Calculated properties

Calculations on a Bi dopant on a Te site (Bi_Te) (next to 2 Cd and 2 Hg) in monoclinic Cd4HgS3Te2 (Cm) (on 1 of 6 sublattice sites) with HSE06 (remark: doubtful: it includes the strain energy of another functional's geometry) yield a substitution energy E_sub of 1.90 eV.
Calculations on Ca3PCl3 perovskite with LDA yield an isotropic aggregate VP of 6.037 km/s, a polycrystalline transverse sound velocity of 3.540 km/s and a ΘD (elastic) of 403.2 K.
With PET-OMat-S (machine-learned potential), we obtain for Rh substituting for Al in MgAl2O4 (Cmcm) (1 in 12) a substitution energy E_sub of 6.18 eV.
Calculations on a Sb dopant on a Sn site (Sb_Sn) (site 1 of 2) in trigonal HfZrSn2Se8 (P3m1) (on 1 of 6 sublattice sites) with r2SCAN+rVV10 yield a substitution energy E_sub of 0.88 eV.
With WC, we obtain for tetragonal Ni2AuZn (P4/mmm) a near-Fermi-level density of states (DOS, window half-width ≈ 0.4 eV) of 1.045 states/eV per atom, a DOS spin polarization near EF of -30.10 % and a largest single-site spin moment (m_max) of 0.258 μ_B.
With HSE06, we obtain for cubic NiAl12 (Im-3) a calculated energy gap of 0.00 eV.
With PBEsol, we obtain for orthorhombic Ga4NP2Sb (Pmm2) a near-Fermi-level density of states (DOS, window half-width ≈ 0.4 eV) of 0.175 states/eV per atom.
With WC, we obtain for a slab model of the (10-11) surface of LaZn2As2 (thickness ≈ 10 Å, indices referred to the ordered cell) a near-Fermi-level density of states (DOS, window half-width ≈ 0.2 eV) of 0.398 states/eV per atom.
Calculations on a (110) slab of orthorhombic Ti3Sn (Cmcm) (d_slab = 15.0 Å) with r2SCAN+D3(BJ)+SOC yield a work function of 4.56 eV.
Calculations on a (010) slab of monoclinic CsHgFCl2 (P21/m) (d_slab = 9.0 Å) with HSE06 (remark: doubtful: it includes the strain energy of another functional's geometry) yield a surface energy γ of 0.08 J/m^2.
Calculations on a (10-10) slab of rhombohedral Sc4IrCu2Zn (R-3m) (d_slab = 6.6 Å) with r2SCAN yield a calculated energy gap of 0.00 eV.
With r2SCAN, we obtain for a F dopant on an O site (F_O) in a sheet of H2P2ZrO6 (on 1 of 18 sublattice sites) a total magnetic moment per cell of 1 μ_B and a largest single-site spin moment (m_max) of 0.399 μ_B.
Calculations on a Ga dopant on a Mn site (Ga_Mn) in orthorhombic MnAl6 (on 1 of 4 sublattice sites) with r2SCAN yield a near-Fermi-level density of states (DOS, window half-width ≈ 0.4 eV) of 0.385 states/eV per atom.
Calculations on a S dopant on a Cl site (S_Cl) (4-fold site) in orthorhombic KCdCl3 (Imma) (on 1 of 18 sublattice sites) with LDA yield a total magnetic moment per cell of 1.001 μ_B and a largest single-site spin moment (m_max) of 0.458 μ_B.
Calculations on a Ge dopant on a Ga site (Ge_Ga) in cubic Ir2ZnGa (Fm-3m) (on 1 of 8 sublattice sites) with mBEEF yield a near-Fermi-level density of states (DOS, window half-width ≈ 0.4 eV) of 0.267 states/eV per atom.
With PBEsol, we obtain for AgCu5 (P4/mmm) a K0 of 156 GPa.
With r2SCAN, we obtain for an Y dopant on a Zr site (Y_Zr) (site 1 of 2) in orthorhombic HfZr3O8 (C222) (on 1 of 12 sublattice sites) a lattice parameter along the a axis of 5.693 Å, a lattice parameter b of 10.69 Å, a c lattice constant of 5.693 Å, a ⟨dNN⟩ (dopant site, 6-fold coordination) of 2.219 Å and a relative change in volume per atom of 1.175 %.
With LDA, we obtain for a (010) slab of orthorhombic TaRh6Pt5 (Cmmm) (d_slab = 17.4 Å) a near-Fermi-level density of states (DOS, window half-width ≈ 0.2 eV) of 1.278 states/eV per atom.
With r2SCAN, we obtain for a (100) slab of tetragonal CaAuBi2 (P4/nmm) (d_slab = 11.7 Å) a work function of 3.85 eV.
With BEEF-vdW, we obtain for a Mn dopant on a Co site (Mn_Co) in tetragonal CoNi3Cu4 (P-4m2) (on 1 of 4 sublattice sites) a near-Fermi-level density of states (DOS, window half-width ≈ 0.4 eV) of 0.935 states/eV per atom, a DOS spin polarization near EF of -47.58 %, a total magnetic moment per cell of 12.63 μ_B and a largest single-site spin moment (m_max) of 3.480 μ_B.
With PBEsol, we obtain for a (110) slab of tetragonal CrRh8 (I4/mmm) (d_slab = 11.3 Å) a surface energy γ of 2.71 J/m^2.
Calculations on a (110) slab of cubic NbVMo2 (Fm-3m) (d_slab = 6.6 Å) with PBEsol yield a surface energy γ of 3.00 J/m^2.
With HSE12s, we obtain for the (010) surface of Au3Ag4 (Immm) (6.1 Å film) (remark: doubtful) a near-Fermi-level density of states (DOS, window half-width ≈ 0.2 eV) of 0.311 states/eV per atom.
With AM05, we obtain for Zr2Ti2CrN5 (I4mm) (remark: not the ground state) a net magnetization of 0.26 μB per atom.
With LDA, we obtain for a C dopant on a N site (C_N) (4-fold site) in orthorhombic Ca2VN3 (Cmc21) (on 1 of 18 sublattice sites) a total magnetic moment per cell of 1 μ_B and a largest single-site spin moment (m_max) of 0.515 μ_B.
With PBEsol, we obtain for a slab model of the (100) surface of RhCo2Pt (approx. thickness 7 Å, Al instead of the outermost Co) a near-Fermi-level density of states (DOS, window half-width ≈ 0.2 eV) of 1.137 states/eV per atom, a DOS spin polarization near EF of -37.67 % and a largest single-site spin moment (m_max) of 1.653 μ_B.
Calculations on a (11-20) slab of trigonal RbK3Na2As2 (P3m1) (d_slab = 13.3 Å) with r2SCAN+rVV10 yield an ionization energy of 2.82 eV.
With M08-HX, we obtain for B substituting for Ga (site 5 of 5) in Ga7AlP6As2 (Cmm2) (14.3% B) a calculated width of the largest electronic gap close to EF of 3.540 eV and a calculated energy gap between occupied and unoccupied states of 3.540 eV.
With r2SCAN, we obtain for orthorhombic TiWMo4Cr2C8 (Fmm2) (remark: doubtful: it includes the strain energy of another functional's geometry) a ΔEf of -0.08 eV atom⁻¹.
With PBEsol, we obtain for a Ti dopant on a Bi site (Ti_Bi) in monoclinic SrBiO2Br (P21/m) (on 1 of 6 sublattice sites) a substitution energy E_sub of -2.78 eV.
Calculations on a neutral As-site vacancy (V_As) (site 1 of 7) in rhombohedral InGa5AlAs7 (R3m) (relative to the pure elements, supercell of 42 atoms) with HSE06 (remark: doubtful: it includes the strain energy of another functional's geometry) yield a ΔEf of 3.95 eV.
Calculations on a slab model of the (11-20) surface of MgZn2P2 (film thickness ~8 Å, plane indexed on the ordered lattice, Cd replacing the outermost Zn atoms) with r2SCAN yield an ionization energy of 4.47 eV.